Simulation summary

Crystal; System; Method; Remark; ΔEB(Si 2p) relative to the mean EB inside the 4H-SiC without the defect [eV]
SiO2/4H-SiC(1-100); "Si atom (bonded to 4 C at 1.88 to 1.91 Å; 3.7 Å from the defect's centre; 1.9 Å into the 4H-SiC from the interface) at interstitial H (charge -1; 5.5 Å into the 4H-SiC from the interface) in a stack"; HSE06 ΔSCF; "atoms' shifts narrowly missed their lab check; one small model of the interface; the frozen core made Si's shifts 12% too large in test molecules"; -0.17